DFT results

Mg₂NiO₃ in P-3m1, trigonal was studied in r2SCAN+U and HSE06, where its highest longitudinal-optic (LO) polar mode frequency equals 701 cm⁻¹.

Within r2SCAN+U, MnCr2SnO6 in R3 is found to have a square root of the c-axis mean-square displacement (MSD) of O at 298 K of 0.072 Å and a root mean square atomic displacement (O, ⊥ c, 298 K) of 0.066 Å.

Within r2SCAN+rVV10, GdScBr₆ in C2, monoclinic (T/K = 300) is found to have a frequency ω at which the normalized cumulative κL of 100 nm grains reaches 50% of 25 cm⁻¹ and a frequency ω at which the normalized cumulative κL of 100 nm grains reaches 90% of 79 cm⁻¹.

Ca₄P₂Se in Fd-3m, cubic was studied in r2SCAN + spin-orbit coupling, where its undoped electrical conductivity over relaxation time at 900 K equals 0.00069 ×10¹⁸ per Ω m s.

Within r2SCAN + spin-orbit coupling, electron carriers in Mg₂ZnN₂ in C2/m, monoclinic (remark: The undoped crystal's own electrons and holes change the coefficient by 10 μV/K or more up to 10¹⁸ per cm³ at 900 K, and the second set's often at heavier doping and lower temperature too. Those values hang on the gap, and on giving electrons and holes the same relaxation time. r2SCAN usually makes a gap too narrow. HSE06 gives these bands a gap of 1.71 eV) is found to have an absolute Seebeck coefficient S(T = 300 K) at doping level N = 1e+18 cm⁻³ of -303 uV/K, an absolute Seebeck coefficient S(T = 300 K) at doping level N = 1e+19 cm⁻³ of -129 uV/K and an absolute Seebeck coefficient S(T = 300 K) at doping level N = 1e+20 cm⁻³ of -35 uV/K.

BiRhTiO6 in P312 (at 600 K) was studied in r²SCAN (remark: metallic, and in good metals electrons carry most of the heat; the lattice part leaves out scattering by electrons, so may be too high), where its lattice contribution to the thermal conductivity parallel to a equals 2.8 W/mK, its κL,b equals 2.8 W/mK and its lattice part of the thermal conductivity along c equals 2.4 W/mK.

Within r²SCAN, tetragonal germanium phosphide in I4mm, tetragonal is found to have an intrinsic resistivity at 300 K of 6 μΩ·cm.

Heusler ScNi₂Ga was studied in r²SCAN, where its phonon energy at which the cumulative resistivity at 77 K reaches 50% of its total equals 9.9 meV.

Within HSE06 + spin-orbit coupling, electron carriers in Ag₆Mo₂O₇ClF₃ in P3m1, trigonal is found to have an absolute Seebeck coefficient S(T = 300 K) at doping level N = 1e+18 cm⁻³ of -486 uV/K, an absolute Seebeck coefficient S(T = 300 K) at doping level N = 1e+19 cm⁻³ of -291 uV/K, an absolute Seebeck coefficient S(T = 300 K) at doping level N = 1e+20 cm⁻³ of -119 uV/K and an absolute Seebeck coefficient S(T = 300 K) at doping level N = 1e+21 cm⁻³ of -22 uV/K.

Cu₂CdSiTeSe₃ in Cm, monoclinic was studied in r²SCAN (remark: without LO-TO splitting), where its highest Γ-point phonon frequency equals 393 cm⁻¹.

CaMn3O(PO4)3 in P21/m (at 300 K) was studied in r2SCAN+U, where its third-order anharmonic force in classically sampled thermal configurations as a percent of the harmonic force equals 14, its Γ_4ph as a percentage of Γ_total for heat-carrying phonons equals 17 and its coherence contribution to lattice thermal conductivity in percent equals 35.

Na3Ca3AlP4 in P63mc was studied in r²SCAN, where its constant-volume specific heat capacity at 298 K equals 0.739 kJ/(kg K).

Ca₃Ga₂P₄ in Pnnm, orthorhombic was studied in r²SCAN, where its average ħω_LO equals 37 meV.

calcium molybdate (CaMoO₄) in I4₁/amd, tetragonal was studied in r²SCAN, where its percentage change in lattice constant a for a volume change of 1% equals 0.36 and its relative change in cell parameter c (%) for a relative volume change of 1% equals 0.29.

Within r2SCAN + spin-orbit coupling, ScHCl in R-3m, rhombohedral (remark: The undoped crystal's own electrons and holes change the coefficient by 10 μV/K or more up to 10²⁰ per cm³ at 300 K, up to 10²¹ at 600 K and up to 10²¹ at 900 K, and the second set's often at heavier doping and lower temperature too. Those values, of which some even have their sign reversed, hang on the overlap, and on giving electrons and holes the same relaxation time. r2SCAN can close a real gap. HSE06 gives these bands no gap) is found to have an intrinsic Seebeck coefficient at 300 K of -31 uV/K, an intrinsic Seebeck coefficient at 600 K of -39 uV/K and an intrinsic Seebeck coefficient at 900 K of -40 uV/K.

Within r²SCAN, LiNbO3-type zinc metatitanate is found to have a heat of formation of -2.6 eV atom⁻¹. Experimentally, ZnTiO3 (R-3) has a formation enthalpy of -309.1 kcal/mol (298 K).